Calculated properties

According to r2SCAN meta-GGA, ThCr2Si2-type Ir2SmSi2 has a K0 of 180 GPa.

At the r2SCAN+rVV10 level, SiSe [Cmc21] shows a shear modulus μ of 21 GPa and a Young's modulus E of 51 GPa.

According to r2SCAN meta-GGA, the (0001) surface of Hf4Tl3C2 [P-6m2] has a work function of 4.34 eV.

According to r2SCAN meta-GGA, trigonal Ta3HfIn3Ba5O18 [P3m1, No. 156] has a calculated density of 7.61 g/cm3, an energy above the convex hull of competing phases of 83 meV/atom and a cohesive energy per atom of 6.23 eV atom⁻¹.